* CrGeSbO₆ (space group P4̄2₁m): r²SCAN+U density 6.07 g/cm³, energy above competing phases 72 meV/atom
* K2LiInAs2 (space group Cmce): r²SCAN+rVV10 density 3.68 g/cm³, energy above competing phases -80 meV/atom, cohesive energy 2.76 eV/atom
* BaAgSF (space group P4/nmm): r2SCAN density 5.83 g/cm³, energy above competing phases -31 meV/atom, cohesive energy 4.46 eV/atom
* NaSbTeO₆ (space group P3̄1c): r2SCAN density 5.06 g/cm³, energy above competing phases -51 meV/atom, cohesive energy 4.01 eV/atom